Computed values

crystal & system & theory & remark & stable charge across the gap of Si0.75Ge0.25 [e] \\
\hline
a Si dangling bond (backed by two O and one Si) with added SH near the interface of SiO2 on Si0.75Ge0.25(110) strained to Si & 1.4 Å into the amorphous SiO2 from interface 1 & HISS & one site in one model; shallow levels aren't counted; a lower structure may be missing; its depth differs with its charge & 0.00 \\